zinc telluride (ZnTe) in F-43m, 0.5 GPa by GW (G0W0 from PBEsol) → calculated E_g^dir 2.288 eV [lab value: ZnTe (sphalerite, F-43m) at ambient pressure: band gap 2.2 eV]